Computed values

| compound | case | theory | remark | d(Ru–Ge) for the 4 closest Ge atoms [Å] | Ru–Ge bond-stretching stiffness for each of the 4 Ge atoms closest to Ru [eV/Å²] |
|---|---|---|---|---|---|
| zinc-blende GeSi | Ru substituting for Si (Ru(Si)), ordered model, charge q = 0 | HSE06 | from a small supercell, whose images affect the defect strongly | 2.38 | 9.9 |